layered hexagonal GaN co-doped with 4.17 cat% Ca and 2.08 cat% Ta, held flat, cell and ions relaxed to zero stress, single Ga45Ca2TaN48 SQS cell by HSE06 on r2SCAN+rVV10 geometries (remark: not checked against measurements) → E_VBM − E_VBM(wurtzite), aligned at the anions 0.47 eV, conduction band minimum relative to that of the wurtzite phase, anion-aligned -0.01 eV
layered hexagonal GaN (layers constrained to be planar) co-doped with 4.17% Zn on the cation sublattice and 4.17% O on the anion sublattice, cell and ions relaxed to zero stress, single Ga46Zn2N46O2 SQS cell by HSE06 on r2SCAN+rVV10 geometries (remark: not checked against measurements) → E_VBM − E_VBM(wurtzite), aligned at the anions 0.45 eV, conduction band minimum relative to that of the wurtzite phase, anion-aligned 0.01 eV
rock salt Al0.75Sc0.25N with Ti on 18.8% of the cation sites and compensating vacancies on 6.25% of the cation sites, stress-free, one quasi-random Al24Sc12Ti9N48 cell by HSE06 on r2SCAN+rVV10 geometries (remark: not checked against measurements) → E_VBM − E_VBM(wurtzite), aligned at the anions 0.00 eV, conduction band minimum relative to that of the wurtzite phase, anion-aligned -1.02 eV
zinc blende Al0.75Sc0.25N with Mg on 2.08% of the cation sites and O on 2.08% of the anion sites, stress-free, one quasi-random Al35Sc12MgN47O cell by HSE06 on r2SCAN+rVV10 geometries (remark: not checked against measurements) → E_VBM − E_VBM(wurtzite), aligned at the anions -0.11 eV, conduction band minimum relative to that of the wurtzite phase, anion-aligned -0.76 eV